Calculated properties

PBEsol+U gives hexagonal ordered Ba₀.₅Sr₀.₅NiO₃ [P-6m2] a hole mass (harmonic mean over directions) of 3.050 m_e.

r2SCAN+D3(BJ) predicts that a two-dimensional crystal of monoclinic BiSeI [P2₁/m] (1 monolayer) has a cleavage energy of 0.21 J/m².